Ru(10-10) with 9.8 O per nm² on its terrace, etch step *RuO + *O → RuO2(g) (the Ru is an adatom, and takes O from the terrace), 0.92 nm² cell
functional: rev-vdW-DF2//r2SCAN+rVV10
remark: not checked against measurements; a structure isn't fully relaxed; its electronic state is in doubt; r2SCAN+rVV10's magnetism here may be an artefact; the open-shell product is less sure
product desorption energy: 2.66 eV
energy to desorb the gaseous product from its lowest-energy adsorbed form found: 4.06 eV

orthorhombic zirconium disilicide (ZrSi2) (space group Cmcm), Cu in solid solution, rich limits set by the pure elements or spontaneous vacancies, ignoring other compounds
functional: PBEsol on r2SCAN geometries
remark: the same calculation in r2SCAN missed its lab check
equilibrium Ea for Zr-vacancy-assisted diffusion from the ground-state site, Zr-rich: 11.55 eV
Zr-rich equilibrium activation enthalpy of diffusion via V_Si, with its most stable site as the zero of energy: 1.49 eV
Si-rich equilibrium activation enthalpy of diffusion via V_Zr, with its most stable site as the zero of energy: 5.86 eV
equilibrium Ea for Si-vacancy-assisted diffusion from the ground-state site, Si-rich: 2.62 eV

adsorbed SiH3CH3 on tetragonal MoSi2(112) (Si termination, 8.1 Cl/nm² preadsorbed), 1.24 nm² cell
functional: rev-vdW-DF2
remark: the surface itself rearranges; the layer has a lower arrangement that the search missed; may include a further rebuilding of the surface
r(C–H) within the adsorbate: 1.10 angstrom
r(C–Si) within the adsorbate: 1.88 angstrom
longest silicon-hydrogen bond length in the adsorbate: 1.50 angstrom

bare Pt(111), band of the antisymmetric Mo-Cl stretch of Cl bonded to Mo (one mode per cell) at the reacting site after the step MoO2Cl2 → MoOCl2* + O*, 1.1 nm² cell
functional: DFT-PBEsol
remark: such values missed their lab check in r2SCAN+rVV10; the product may have lower forms
harmonic normal-mode frequency: 380 cm-1

gas-phase dissociative ionization e⁻ + LaCl3(NCMe) → LaCl2(NCMe)⁺ + Cl + 2 e⁻, NCMe: acetonitrile
functional: CCSD(T)//ωB97X-D3(BJ)
remark: not checked against measurements
thermochemical threshold at 0 K: 10.43 eV

m-zirconia, nitrogen–aluminum complex (N_{O}–Al_{Zr}), charge -1, spin 1/2, on the O site with 3 Zr at a mean 2.09 Å, about C1 symmetry, nucleus: Al with 5 O at 1.86 to 2.10 Å and 1 N at 2.00 Å, part of the defect, 2.0 Å from the atom with the most spin
functional: DD-PBE0 on HSE06 geometries
remark: this charge is never the stable one
²⁷Al nuclear quadrupole coupling constant (NQCC): 4.15 MHz
Voronoi atomic spin population ρ: -0.004 electrons

otherwise H-covered Si(001)-2×1, band of the bend of SiH bonded to Ge and two Si (2 modes per cell) at the reacting site after the step Si2H6(g) → Si2H5* + H* (at the two atoms of one dimer (bare Si and bare Ge)), 2.4 nm² cell
functional: r2SCAN+rVV10
remark: not checked against measurements; the product may have lower forms
surface-normal component of the infrared intensity per cell: 0.9 km/mol

amorphous SiO2 with a surface OH density of 4.1 nm⁻², reaction O-H* + O-SiMe(OMe)2* → (O)2SiMe(OMe)* + MeOH (later ligand exchange; following O-H* + SiMe(OMe)3 → O-SiMe(OMe)2* + MeOH; the grafted Si is bonded to one O of the surface), 1.45 nm² cell
functional: r2SCAN+rVV10
remark: one patch of a glass that a learned potential made
energy of the slab's highest occupied state with respect to vacuum prior to reaction: -7.55 eV
slab LUMO energy relative to vacuum before the reaction step: -1.31 eV
out-of-plane dipole moment change per cell from the starting surface to the transition state (outward positive): -0.11 e Å

a-In–Ga–Zn–O with cation ratio In:Ga:Zn = 5:1:6, Zn atom (bonded to 4 O; 3.84 Å from the defect) at two interstitial H from a split H2 (charge 0; as one H on metal and a hydroxyl; the metals nearest to either H are Zn at 1.7 Å, Zn at 1.8 Å, In at 2.7 Å, Zn at 2.7 Å and Zn at 2.7 Å)
functional: LAK on r2SCAN geometries
remark: such values missed their lab check; a learned potential made the glass
nuclear quadrupole coupling constant C_Q of ⁶⁷Zn: 21.7 MHz

wurtzite GaN (space group P63mc), Fe on Ga's site next to In on Ga's site, net spin 5 μB at charge 0 and 4 μB at charge -1, in a metastable form at charge -1
functional: DFT-HSE06
remark: such energies were too low in their lab check
E_abs for electron photoemission to the conduction band from q = -1 (vertical): 1.02 eV
vertical emission energy for radiative hole capture at charge state -1: 2.20 eV

amorphous ternary oxide containing indium and zinc in a mole ratio of 5 to 1, O atom (bonded to 3 In; to 4 In without the defect; 2.71 Å from the defect) at an O vacancy (charge 0; the missing O was bonded to 2 In and 1 Zn; nearest metals Zn at 1.7 Å, In at 2.1 Å, In at 2.5 Å, Zn at 2.7 Å and In at 3.0 Å)
functional: DFT-r2SCAN
remark: not checked against measurements; a learned potential made the glass; it may ionize in a larger cell; with the core hole its sign may differ
initial-state contribution to the O 1s binding energy shift from the average over O atoms in the defect-free film: -0.23 eV
ΔEB(O 1s, initial state) with respect to the same site in the defect-free cell: -0.25 eV

breaking of the Si-P bond of Si(OH)3-PH2 by H2O in water, with Si(OH)3-PH2 as a cluster model of P-doped silicon, 3 further explicit waters, in pure water, associative path
functional: r2SCAN-D4/SMD//B3LYP-D4
remark: this method missed its lab check
free energy of the product complex with respect to the isolated reactants at 25 °C: -71.3 kJ mol⁻¹

reaction Rh(cod)(Cp)* → Rh(cyclo[CCHCHCHCH])(cod)* + H* on Rh(211) precovered with 7.3 CO per nm², 1.78 nm² cell, cod: 1,5-cyclooctadiene
functional: rev-vdW-DF2
C-H separation at the saddle point for the dissociating bond: 1.62 angstrom
magnitude of the TS imaginary frequency with the slab atoms held fixed: 757 cm-1
net QTAIM charge on the adsorbate in the transition state: 0.21 e
ZPE correction to Ea,fwd: -0.23 eV

H-covered Ge(001)-2×1, reaction GeH3(g) + H* → GeH4(g) (abstraction by a radical) at a surface Sn atom next to Ge, 2.56 nm² cell
functional: HSE06-D3(BJ)//r2SCAN+rVV10 with a ωB97M-V cluster correction
remark: not checked against measurements
energy of reaction between isolated reactants and isolated products: -0.88 eV
reaction energy ΔE, separated reactants → adsorbed products (before desorption): -1.08 eV
desorption energy of the gaseous product: 0.20 eV

CuAu-I ordered InGaAs2 (space group P-4m2), vacancy–tellurium complex (v_{In}–Te_{As}), an ordered alloy, in its lowest form at each charge
functional: DFT-HSE06
remark: the spin is unsure; not checked against measurements
ΔE^f (q = 0, hydrostatic, ΔV/V0 = -1.5%): -78 meV
ΔE^f (q = 0, hydrostatic, ΔV/V0 = +1.5%): 58 meV
change in defect formation energy at -2% biaxial strain in the (001) plane for charge state 0: -316 meV
change in defect formation energy at +2% biaxial strain in the (001) plane for charge state 0: 184 meV
E_form(ε = -1%) − E_form(ε = 0), uniaxial σ ∥ [100] in tetragonal indexing, q = 0, lowest-energy orientation: -78 meV
E_form(ε = +1%) − E_form(ε = 0), uniaxial σ ∥ [100] in tetragonal indexing, q = 0, lowest-energy orientation: 43 meV

gaseous PH2Ph, name: phenylphosphine
functional: G0W0@ωB97X-D3(BJ)//ωB97X-D3(BJ)
remark: not checked against measurements
binding energy of occupied level 13, counted from the highest, with levels of like energy grouped: 20.7 eV
binding energy of occupied level 14, counted from the highest, with levels of like energy grouped: 23.7 eV
binding energy of occupied level 15, counted from the highest, with levels of like energy grouped: 26.5 eV

hexagonal titanium diboride (TiB2) (space group P6/mmm), bismuth substituting for titanium (Bi_{Ti})
functional: DFT-r2SCAN
remark: not checked against measurements; may not be converged with the cell's size
dissolution energy of Bi with elemental bulk Bi and Ti as reference states: 11.11 eV

2H-MoS2 (space group P63/mmc), Cl on S's site, net spin 0 μB at charge +1 and 1 μB at charge 0
functional: DFT-r2SCAN
remark: from an extrapolated curve; such values missed their lab check
reorganization energy in charge state 0, from the optimized geometry of charge state +1: 0.10 eV
Huang-Rhys parameter for charge state 0, from the relaxed geometry of charge state +1: 5.6

the reaction Co(acac)3* → Co(CH3C(O)CHC(CH2)O)(acac)2* + H* on Si-terminated CoSi2(111) precovered with 6.1 H per nm², 1.49 nm² cell, acac: acetylacetonate
functional: harmonic transition-state theory on rev-vdW-DF2
remark: this method missed its lab check on clean surfaces' barriers; any barrier to entering the layer is left out; may be too fast, as any rise to the separated fragments isn't counted
log₁₀ of the reaction probability per gas-surface collision at 300 °C, without blocking by the layer: -7.4

vacuum-separated ZrO2 (-111) slab containing 6 cation layers and constructed from the monoclinic structure (space group P21/c), with 2 H2O taken up on each face, doped with 2 Al for Zr and 1 O vacancy per 44 Å² cell, dopants in the outermost cation layer
functional: r2SCAN on r2SCAN+rVV10 geometries
remark: the same calculation in r2SCAN+rVV10 missed its lab check; includes a lasting rearrangement of the host
Al segregation energy ΔE_seg (mid-film reference, negative when energetically preferred): -1.046 eV per Al

amorphous Al2O3 film on amorphous InGaZnO4, Zn atom (bonded to 4 O at 1.92 to 2.08 Å; 3.3 Å from the defect's centre; 1.7 Å into the amorphous InGaZnO4 from the interface) at an O vacancy with added 2 H (charge +4; 1.9 Å into the amorphous InGaZnO4 from the interface) in a stack
functional: HSE06 ΔSCF
remark: atoms' shifts narrowly missed their lab check; one small model of the interface; includes a wider rearrangement of the stack; atoms move off their sites; the passivant doesn't stay bonded at the defect
ΔEB(Zn 2p) relative to the same atom in the defect-free system: 0.77 eV

the aqueous equilibrium [Zr(OH)4(H2O)2] + C4H7NO4 ⇌ [Zr(C4H5NO4)(OH)2(H2O)2] + 2 H2O, ligand, in any protonation state: L-aspartate
functional: ωB97M-V/SMD//B3LYP-D4 with no outer waters
remark: not checked against measurements, and ωB97M-V/SMD's mean absolute error on binding constants is 9.3 log units
base-10 logarithm of the equilibrium constant at 25 °C: 9.2
standard reaction Gibbs energy at 25 °C: -52.4 kJ mol⁻¹

Hf-O bond cleavage in the Hf(OH)3-OY(OH)2(H2O) cluster model of doped or mixed HfO2 by HF in aqueous solution, 3 further explicit waters, etchant at 1 mol/L, a path on which the metal first binds the new group
functional: LC-ωPBE-D3(BJ)/SMD//B3LYP-D4
remark: this method missed its lab check; the change with temperature is unreliable; a structure keeps a stray imaginary mode; the metal has fewer neighbors than in many solids, so may react far more easily than its film; the metal may hold too few waters; ωB97M-V's barriers on metals are below measured ones; forms with a further bridge, which can be much lower, were left out
log₁₀(k_TST/s⁻¹) per bond (80 °C, [etchant] = 1 M): 5.0

the transition state of the gas-phase abstraction SnCl2 + SiCl3 → SnCl + SiCl4, doublet path
functional: ωB97X-D3(BJ)
Sn-Cl distance (breaking bond): 2.64 angstrom
Sn-Cl Mayer bond order (breaking bond): 0.47
length of the developing silicon–chlorine bond: 2.28 angstrom
Mayer bond order of the developing silicon–chlorine bond: 0.76

amorphous In-Ga oxide (In:Ga = 1:1), O atom (bonded to 3 In; 3.33 Å from the defect) at an O vacancy holding two H (charge +2; as one H on metal and a hydroxyl; the missing O was bonded to 2 In and 1 Ga; nearest metals Ga at 1.8 Å, In at 2.3 Å, In at 2.9 Å, In at 3.7 Å and Ga at 3.7 Å)
functional: HSE06 on r2SCAN geometries
remark: such values missed their lab check; a learned potential made the glass
¹⁷O quadrupole coupling C_Q (eQV_zz/h): 6.03 MHz

2×1-reconstructed Si0.5Ge0.5(100) surface, one F per dimer atom, etch step (*Ge)GeF3 + H(g) → *Ge• + GeHF3(g) (H• breaking the last Ge-Ge back bond; once the site has reacted with 2 F2), 1.22 nm² cell
functional: RPBE//r2SCAN+rVV10
remark: not checked against measurements; its electronic state is in doubt; one random arrangement of the alloy
reaction energy before product desorption, relative to the separated reactants: -1.99 eV
product desorption energy: -0.25 eV

gaseous CuCl(NMe3)⁻, doublet, in loosely held pieces, anion of: chloro(trimethylamine)copper
functional: ωB97X-D3(BJ)
remark: the ion is at best metastable
Hirshfeld partial charge on copper: -0.35 e
Hirshfeld partial charge on chlorine: -0.53 e
spin population (Hirshfeld) of the copper atom: 0.91
spin population (Hirshfeld) of the chlorine atom: 0.06

clean (110) face of TiO2 in the rutile structure, C atom (in C2H3O2; bonded to 3 H and C) of reacted acetic acid (split into C2H3O2 (on Ti) and H (on O)), coverage 0.87 per nm²
functional: HSE06 ΔSCF on r2SCAN+rVV10 geometries
remark: not checked against measurements; other products may be lower
ΔEB(C 1s) relative to C coordinated by 3 H and one C in AcOH gas: -0.29 eV

amorphous ternary oxide containing gallium and zinc in a mole ratio of 1 to 2, O atom (neighbours Ga at 1.80 Å (which has 4 O), Ga at 1.84 Å (5 O), Zn at 2.01 Å (4 O)), defect-free, quenched sample 4, 1 eV broadening, energy scale calibrated to ZnO's measured peak
functional: r2SCAN with a full core hole
remark: such values missed their lab check; a learned potential made the glass
oxygen K-edge XAS onset (0.25 Mb cross-section threshold): 532.68 eV
O K-edge XAS intensity-weighted average energy (IWAE, 528–548 eV): 539.07 eV
photon energy of the 1st of 4 absorption maxima at the oxygen K edge: 535.1 eV
O K-edge absorption peak energy (2nd of 4 peaks): 538.7 eV
energy of the 3rd of 4 peaks in the O K-edge XAS spectrum: 542.1 eV
4th peak energy in O K-XANES (of 4 peaks): 544.1 eV

bare β-Si3N4(10-10), surface N atom (bonded to 3 Si, and to Zr of the adsorbate; 0.3 Å below the adsorbate-free surface's top heavy atom) beside reacted ZrCl4 (split into Cl2Zr (on N and Si) and 2 × Cl (on Si)), coverage 0.76 per nm²
functional: r2SCAN ΔSCF on r2SCAN+rVV10 geometries
remark: its lab check passed, but had no case like this; other products may be lower
N 1s binding energy (referenced to the vacuum level of the adsorbate-free surface, calibrated to one measured line): 404.42 eV
ΔEB(N 1s) relative to the substrate line: 0.91 eV
initial-state N 1s chemical shift referenced to the substrate signal: 0.98 eV
final-state term of ΔEB(N 1s) relative to the substrate peak: -0.07 eV

4H-silicon carbide (space group P6_3mc), scandium–scandium complex (Sc_{Si}–Sc_{Si}), 4H polytype, charge -1, spin 1/2, on the quasi-cubic site of Si and the quasi-cubic site of Si, about C1 symmetry, nucleus: Si with 4 C at 1.81 to 1.89 Å, 1.81 Å from the atom with the most spin, mean of 2 alike
functional: DD-PBE0 on HSE06 geometries
Voronoi atomic spin population ρ: 0.004 electrons

amorphous ternary oxide containing gallium and zinc in a mole ratio of 1 to 5, O atom (bonded to 1 Ga and 3 Zn; 2.95 Å from the defect) at an O vacancy (charge 0; the missing O was bonded to 4 Zn; nearest metals Zn at 1.5 Å, Zn at 1.8 Å, Zn at 1.9 Å, Zn at 2.5 Å and Zn at 3.3 Å)
functional: LAK on r2SCAN geometries
remark: such values missed their lab check; a learned potential made the glass
¹⁷O quadrupole coupling C_Q (eQV_zz/h): -2.73 MHz